Calculated properties

At the r2SCAN on a learned potential's geometries level, an excess boron atom in a-Ru50Ta50 (mean over cells) (remark: a learned potential made the glass; too high, as those sites weren't relaxed in DFT) shows a median energy of its other sites above the most stable of 1.61 eV.